First-principles data

CuCl2(001) surface, reaction Cu* + 2 Cl* + 2 N2H4(g) → Cu vacancy + CuCl2(N2H4)2(g) at a top Cu atom (originally bonded to 4 Cl), surface area of 1.67 nm² per cell by r2SCAN+rVV10 (remark: not checked against measurements; a lower magnetic state may exist) -> ΔE_rxn per atom removed (overall reaction) 0.86 eV
first transition state in the aqueous cleavage of the Si-O bond of Si(OH)2-O in the ring Si(OH)2O(SiH2O) (a cluster model of strained SiO2) by OH⁻, 3 further explicit waters, etchant at 1 mol/L, associative path; at this point: Si-O forms by B3LYP-D4/C-PCM -> silicon–oxygen separation along the bond to the leaving group 1.784 angstrom, imaginary frequency magnitude 106 1/cm, forming Si–O bond distance 2.267 angstrom, angle θ between the incipient bond and the bond to the leaving group (LG) 164 degrees
fluorinated m-ZrO2(-111), F areal density 18.0 × 10¹⁴ cm⁻², reaction ZrCl* + F* + HCl(g) → ZrCl2* + HF(g) at a top Zr atom (originally bonded to already come out onto the surface, 6.4 Å from its site, and has 6 F), with surface reconstruction, 1.33 nm² surface cell by ωB97M-V//r2SCAN+rVV10 (remark: not checked against measurements; the surface has many rebuilt forms, and lower ones may exist; the surface is metastable, as it has a lower form) -> ΔE_rxn for the ligand-uptake step 0.26 eV
InGaZnO4 (space group P2/m, no. 10), S incorporated on the O sublattice (SO), row-ordered Ga/Zn, charge state 0, at the O site coordinated to 1 Ga (1.94 Å) and 3 In (2.21–2.23 Å) by r²SCAN -> Bader effective charge of an individual O atom at a distance of 4.6 Å from the defect center -1.30 e, Bader effective charge of an individual O atom at a distance of 5.2 Å from the defect center -1.30 e, mean Bader charge per atom for 3 O atoms lying 5.3 Å from the defect center -1.30 e, Bader effective charge of an individual O atom at a distance of 5.4 Å from the defect center -1.30 e
a-HfO2 on a-InGaZnO4, Zn atom (bonded to 5 O at 1.92 to 2.23 Å; 0.3 Å into the amorphous InGaZnO4 from the interface) in a stack by HSE06 ΔSCF (remark: atoms' shifts narrowly missed their lab check; one small model of the interface) -> Zn 2p core-level shift with respect to the mean binding energy in the a-InGaZnO4 interior -0.41 eV
wurtzite BeO, In incorporated on the Be sublattice (InBe), defect charge of -1 by PBEsol (partly with r2SCAN force constants) + T-matrix (remark: not checked against measurements; the defect's scattering is probably a little low; a weak resonance can come from the cell's size; from a small supercell, whose images affect the defect strongly) -> ν_res for phonon scattering 3.1 THz
one Sn atom on free-standing graphene with a four-atom hole (one C and its three neighbours) whose 6 rim atoms each carry one H by rev-vdW-DF2 on r2SCAN+rVV10 geometries (remark: not checked against measurements) -> activation energy for penetration of the sheet from the site where it lands 1.42 eV
cubic diamond (C), Mo on a lattice site (MoC), net spin moment: 0 μB for charge +2, 1 μB for charge +1 by HSE06 (remark: the carrier changes its orbital on the way; such barriers missed their lab check, and real ones can be far lower) -> classical barrier to hole trapping by the defect in charge state +1, from configuration-coordinate curves 0.30 eV, ΔE_b for h⁺ capture (Marcus), initial charge state +1 0.16 eV
Ga2O3 (amorphous), Ga atom (neighbours O at 1.86, 1.93, 1.95, 1.96 and 2.00 Å; nearest metal Ga at 2.81 Å; 2.33 Å from the defect) at interstitial H (charge +1; as a hydroxyl; nearest metals Ga at 2.3 Å, Ga at 2.3 Å, Ga at 2.8 Å, Ga at 2.8 Å and Ga at 3.2 Å) by HSE06 on r2SCAN geometries (remark: such values missed their lab check; a learned potential made the glass) -> C_Q(⁷¹Ga) 9.6 MHz, EFG tensor asymmetry 0.52
SiI2 adspecies on the Si termination of Mo3Si(110) by detailed balance with unit sticking on rev-vdW-DF2 (remark: this method missed its lab check on binding energies; some starts fell apart, so it may be short-lived) -> log10 of the thermal desorption rate constant k_des in s⁻¹ at 200 °C -13.6, log10 of the thermal desorption rate constant k_des in s⁻¹ at 300 °C -8.3, log10 of the thermal desorption rate constant k_des in s⁻¹ at 400 °C -4.6
hexagonal SiC (4H, P6₃mc) with 1.0×10²¹ Ga atoms/cm³ occupying 2.08% of the C positions, periodically repeated neutral dopants, h site coordinated by 4 Si, r2SCAN lattice constants of the pristine host, site symmetry 3m, no SOC by TASK on r2SCAN geometries (remark: not checked against measurements; another form is close in energy, and other methods may prefer it; one dopant per cell can't show mixed charge states) -> number of delocalized host-band carriers per dopant atom 0.00
the gas-phase dissociative electron attachment e⁻ + Pb(OH)2 → Pb(OH) + OH⁻ by r2SCAN-D4//ωB97X-D3(BJ) (remark: not checked against measurements) -> E_th (thermochemical, 0 K) 1.75 eV
the gas-phase dissociation HfCl2(OiPr)⁻ → HfCl2 + OiPr⁻ by ωB97M-V//ωB97X-D3(BJ) (remark: not checked against measurements) -> dissociation energy at 0 K 4.40 eV
Ta(NtBu)(NEt2)3 adsorbed on hydroxylated monoclinic ZrO2(-111), with 4.5 bridging OH per nm², molecular adsorption, coverage 0.56 nm⁻² by r2SCAN+rVV10 (remark: not checked against measurements) -> binding energy to the surface (negative if bound) -1.51 eV
second intermediate in the aqueous cleavage of the Si-O bond of Si(OSiH3)(OH)F-OSiH3 (a cluster model of SiO2) by water, 3 further explicit waters, in pure water, associative path; at this point: adduct by B3LYP-D4/C-PCM -> silicon–oxygen separation along the bond to the leaving group 1.851 angstrom
bare W(110) slab, reaction [CHO2]* + MoCl5 → Cl* + [CHO2]MoCl4* at a full inhibitor layer of HCOOH (bound by HCOOH → CHO2* + ½ H2; 7.4 per nm²), less one molecule per cell,, 1.48 nm² periodic slab, gas held at 10 Pa by transition-state theory on rev-vdW-DF2//r2SCAN+rVV10 (remark: not checked against measurements; the product can fall back, so it assumes a further step that takes 1 s; with estimated vibrations) -> base-10 logarithm of the per-site net rate in s⁻¹ at 250 °C, assuming no competing reactions -2.6, base-10 logarithm of the per-site net rate in s⁻¹ at 400 °C, assuming no competing reactions -4.1, base-10 logarithm of the per-site net rate in s⁻¹ at 550 °C, assuming no competing reactions -6.0